Simulation summary

According to PBEsol on rescaled r2SCAN geometries, B trapped at a vacancy of N in hexagonal TaN in No. 189 (B neighboring 5 Ta, incl. N vacancy formation, μ_B from B$_2$H$_6$ with H$_2$ as product, μ_N from pure N) (remark: not checked against measurements) has a dissolution energy neglecting zero-point vibrations of 2.50 eV and a ΔE$_{sol}$ (with r2SCAN ZPE correction) of 2.21 eV.
At the RPBE on r2SCAN geometries level, interstitial Cd in Pd2Si in P-62m (remark: not checked against measurements) shows an E$_{sol}$(Cd) vs. bulk Cd of 0.66 eV.